Simulation summary

1. BaZnV2O7 (No. 14): r2SCAN shifted to the HSE06 gap direct optical absorption onset E_onset at 1 μm⁻¹ 4.85 eV, computed offset of the absorption onset above the band gap 0.10 eV, direct optical absorption onset E_onset at 10 μm⁻¹ 4.98 eV, direct absorption coefficient at 589 nm 0.00 per μm, ideal solar conversion efficiency of a 0.5 micron thick PV cell without phonon-assisted absorption 0.0 %